{"compound": "ordered In0.5Ga0.5As0.5P0.25Sb0.25", "space_group": "#35", "method": "PET-OMat-S (machine-learned potential)", "shear modulus (Hill average) [GPa]": 29.20, "Young's modulus (Hill average) [GPa]": 73.65, "highest zone-centre vibration of the computed cell [cm⁻¹]": 287.1, "energy of mixing from In2Ga2P3Sb and In2Ga2As3Sb in the Cmm2 structure [meV/atom]": 2.744, "Poisson's ratio (Hill average)": 0.261, "Vickers hardness (empirical estimate) [GPa]": 4.409}
{"compound": "ordered Ba0.75Ca0.25Se", "space_group": "#221", "method": "PET-OMAD-S (machine-learned potential)", "shear modulus (Hill average) [GPa]": 22.72, "Young's modulus (Hill average) [GPa]": 57.41, "highest zone-centre vibration of the computed cell [cm⁻¹]": 136.2, "energy of mixing from BaSe and CaSe in the Fm-3m structure [meV/atom]": 68.70, "Poisson's ratio (Hill average)": 0.264, "longitudinal speed of sound in a polycrystal [km/s]": 3.841}
{"compound": "MgLaIr2Ge2", "space_group": "#164", "method": "SevenNet-l3i5 (machine-learned potential)", "shear modulus (Hill average) [GPa]": 40.08, "Young's modulus (Hill average) [GPa]": 106.5, "elastic constant C11 [GPa]": 179.8, "elastic constant C12 [GPa]": 85.50, "elastic constant C13 [GPa]": 68.84, "elastic constant C33 [GPa]": 138.7}
{"compound": "ordered LuSi0.25Ge0.75S", "space_group": "#121", "method": "MACE-MPA-0 (machine-learned potential)", "shear modulus (Hill average) [GPa]": 59.39, "Young's modulus (Hill average) [GPa]": 148.4, "highest zone-centre vibration of the computed cell [cm⁻¹]": 278.8, "energy of mixing from LuGeS and LuSiS in the P4/nmm structure [meV/atom]": 0.077, "Poisson's ratio (Hill average)": 0.249, "longitudinal speed of sound in a polycrystal [km/s]": 4.786}
{"compound": "Be2Zn3SSe4", "space_group": "#160", "method": "SevenNet-0 (machine-learned potential)", "shear modulus (Hill average) [GPa]": 29.85, "Young's modulus (Hill average) [GPa]": 77.88, "elastic constant C11 [GPa]": 109.8, "elastic constant C12 [GPa]": 45.76, "elastic constant C13 [GPa]": 40.37, "elastic constant C33 [GPa]": 125.1}
{"compound": "Ti6AuPd", "space_group": "#200", "method": "EAM (force field)", "shear modulus (Hill average) [GPa]": 17.45, "Young's modulus (Hill average) [GPa]": 49.71, "elastic constant C11 [GPa]": 205.1, "elastic constant C12 [GPa]": 62.32, "elastic constant C44 [GPa]": 2.85, "Poisson's ratio (Hill average)": 0.425}
{"compound": "Sr2Na2NiO2Se2", "space_group": "#139", "method": "PET-OMat-S (machine-learned potential)", "shear modulus (Hill average) [GPa]": 33.17, "Young's modulus (Hill average) [GPa]": 82.85, "elastic constant C11 [GPa]": 104.7, "elastic constant C12 [GPa]": 51.28, "elastic constant C13 [GPa]": 29.37, "elastic constant C33 [GPa]": 77.74}
{"compound": "Mo2WSi6", "space_group": "#21", "method": "GGA-PBEsol", "shear modulus (Hill average) [GPa]": 159.5, "Young's modulus (Hill average) [GPa]": 387.2, "Poisson's ratio (Hill average)": 0.214, "longitudinal speed of sound in a polycrystal [km/s]": 7.607, "transverse speed of sound in a polycrystal [km/s]": 4.587, "elastic Debye temperature [K]": 638.1}
{"compound": "Mg5STe4", "space_group": "R3m", "method": "PET-OMat-S (machine-learned potential)", "shear modulus (Hill average) [GPa]": 12.19, "Young's modulus (Hill average) [GPa]": 32.85, "elastic constant C11 [GPa]": 54.49, "elastic constant C12 [GPa]": 27.51, "elastic constant C13 [GPa]": 23.68, "elastic constant C33 [GPa]": 64.33}
{"compound": "CsRbYInO4", "space_group": "#10", "method": "SevenNet-0 (machine-learned potential)", "shear modulus (Hill average) [GPa]": 36.95, "Young's modulus (Hill average) [GPa]": 95.76, "Poisson's ratio (Hill average)": 0.296, "longitudinal speed of sound in a polycrystal [km/s]": 4.724, "transverse speed of sound in a polycrystal [km/s]": 2.543, "elastic Debye temperature [K]": 324.6}
{"compound": "ordered MgS0.25Se0.5Te0.25", "space_group": "#115", "method": "GGA-PBEsol", "shear modulus (Hill average) [GPa]": 14.11, "Young's modulus (Hill average) [GPa]": 38.42, "elastic constant C11 [GPa]": 71.78, "elastic constant C12 [GPa]": 29.39, "elastic constant C13 [GPa]": 41.23}
{"compound": "ordered Hg0.2Zn0.8S0.6Te0.4", "space_group": "#44", "method": "GGA-PBEsol", "shear modulus (Hill average) [GPa]": 23.68, "Young's modulus (Hill average) [GPa]": 62.98, "Poisson's ratio (Hill average)": 0.330, "longitudinal speed of sound in a polycrystal [km/s]": 4.039, "transverse speed of sound in a polycrystal [km/s]": 2.034}